With binary-encounter-Bethe (BEB) theory on G0W0 levels//ωB97X-D3(BJ), we obtain for gaseous Ru(NMe2) (name: (dimethylamido)ruthenium) (remark: not checked against measurements) a maximum of the total ionization cross section σ_ion(E) for electron collisions of 17.9 Å² and an E(σ_max) for electron-impact ionization of 68 eV. Calculations on gaseous YMeCl2 (name: dichloro(methyl)yttrium) with binary-encounter-Bethe (BEB) theory on G0W0 levels//ωB97X-D3(BJ) (remark: not checked against measurements) yield a maximum of the total ionization cross section σ_ion(E) for electron collisions of 15.1 Å² and an E(σ_max) for electron-impact ionization of 67 eV. Calculations on gaseous Zr(OEt)4 (name: tetraethoxozirconium) with binary-encounter-Bethe (BEB) theory on G0W0 levels//ωB97X-D3(BJ) (remark: not checked against measurements) yield a maximum of the total ionization cross section σ_ion(E) for electron collisions of 36.0 Å² and an E(σ_max) for electron-impact ionization of 78 eV. With binary-encounter-Bethe (BEB) theory on G0W0 levels//ωB97X-D3(BJ), we obtain for gaseous AlF3(py) (name: trifluoro(pyridine)aluminium) (remark: this method missed its lab check) a maximum of the total ionization cross section σ_ion(E) for electron collisions of 17.5 Å². Calculations on gaseous SiMeF3 (name: trifluoro(methyl)silane) with binary-encounter-Bethe (BEB) theory on G0W0 levels//ωB97X-D3(BJ) (remark: this method missed its lab check) yield a maximum of the total ionization cross section σ_ion(E) for electron collisions of 8.38 Å². With binary-encounter-Bethe (BEB) theory on Hartree-Fock orbitals with an ωB97M-V threshold, we obtain for gaseous NH2Br (name: bromoamine) (remark: this method missed its lab check) a maximum of the total ionization cross section σ_ion(E) for electron collisions of 6.57 Å². Calculations on gaseous Mo(acac)3 (name: tris(acetylacetonato)molybdenum) with binary-encounter-Bethe (BEB) theory on Hartree-Fock orbitals with an ωB97M-V threshold (remark: not checked against measurements) yield a maximum of the total ionization cross section σ_ion(E) for electron collisions of 46.8 Å² and an E(σ_max) for electron-impact ionization of 82 eV. With binary-encounter-Bethe (BEB) theory on G0W0 levels//ωB97X-D3(BJ), we obtain for gaseous GeF2(OH) (name: difluoro(hydroxo)germanium) (remark: this method missed its lab check) a maximum of the total ionization cross section σ_ion(E) for electron collisions of 7.10 Å². With binary-encounter-Bethe (BEB) theory on G0W0 levels//ωB97X-D3(BJ), we obtain for gaseous [CuBr]2 (name: copper monobromide dimer) (remark: not checked against measurements) a maximum of the total ionization cross section σ_ion(E) for electron collisions of 14.2 Å² and an E(σ_max) for electron-impact ionization of 105 eV. With binary-encounter-Bethe (BEB) theory on Hartree-Fock orbitals with an ωB97M-V threshold, we obtain for gaseous Al(C5Me5)Me (name: methyl(pentamethylcyclopentadienyl)aluminium) (remark: this method missed its lab check) a maximum of the total ionization cross section σ_ion(E) for electron collisions of 30.3 Å². Calculations on gaseous GaMe2(StBu) (name: (tert-butanethiolato)dimethylgallium) with binary-encounter-Bethe (BEB) theory on G0W0 levels//ωB97X-D3(BJ) (remark: this method missed its lab check) yield a maximum of the total ionization cross section σ_ion(E) for electron collisions of 25.7 Å². Calculations on gaseous AuCl(C2H4) (name: chloro(ethylene)gold) with binary-encounter-Bethe (BEB) theory on G0W0 levels//ωB97X-D3(BJ) (remark: not checked against measurements) yield a maximum of the total ionization cross section σ_ion(E) for electron collisions of 15.6 Å² and an E(σ_max) for electron-impact ionization of 73 eV. With binary-encounter-Bethe (BEB) theory on G0W0 levels//ωB97X-D3(BJ), we obtain for gaseous Mo(acac) (name: (acetylacetonato)molybdenum) (remark: not checked against measurements; a ground state's spin is unsure) a maximum of the total ionization cross section σ_ion(E) for electron collisions of 22.9 Å² and an E(σ_max) for electron-impact ionization of 74 eV. With binary-encounter-Bethe (BEB) theory on G0W0 levels//ωB97X-D3(BJ), we obtain for gaseous Si(O)MeF (name: fluoro(methyl)oxosilicon) (remark: this method missed its lab check) a maximum of the total ionization cross section σ_ion(E) for electron collisions of 8.34 Å². Calculations on gaseous SnF4(py) (name: tetrafluoro(pyridine)tin) with binary-encounter-Bethe (BEB) theory on Hartree-Fock orbitals with an ωB97M-V threshold (remark: this method missed its lab check) yield a maximum of the total ionization cross section σ_ion(E) for electron collisions of 16.5 Å². With binary-encounter-Bethe (BEB) theory on Hartree-Fock orbitals with an ωB97M-V threshold, we obtain for gaseous SiMe2(NCO) (name: (isocyanato)dimethylsilicon) (remark: this method missed its lab check) a maximum of the total ionization cross section σ_ion(E) for electron collisions of 12.7 Å². Calculations on gaseous SnEt2 (name: diethyltin) with binary-encounter-Bethe (BEB) theory on G0W0 levels//ωB97X-D3(BJ) (remark: this method missed its lab check) yield a maximum of the total ionization cross section σ_ion(E) for electron collisions of 17.6 Å². Calculations on gaseous Cr(CO)4(CNMe) (name: tetracarbonyl(methyl isocyanide)chromium) with binary-encounter-Bethe (BEB) theory on G0W0 levels//ωB97X-D3(BJ) (remark: not checked against measurements) yield a maximum of the total ionization cross section σ_ion(E) for electron collisions of 24.0 Å² and an E(σ_max) for electron-impact ionization of 88 eV. With binary-encounter-Bethe (BEB) theory on G0W0 levels//ωB97X-D3(BJ), we obtain for gaseous Co(MeCp)2 (name: bis(methylcyclopentadienyl)cobalt) (remark: not checked against measurements) a maximum of the total ionization cross section σ_ion(E) for electron collisions of 34.8 Å² and an E(σ_max) for electron-impact ionization of 76 eV. With binary-encounter-Bethe (BEB) theory on G0W0 levels//ωB97X-D3(BJ), we obtain for gaseous Ru(CO)4(N2) (name: tetracarbonyl(dinitrogen)ruthenium) (remark: not checked against measurements) a maximum of the total ionization cross section σ_ion(E) for electron collisions of 20.6 Å² and an E(σ_max) for electron-impact ionization of 89 eV.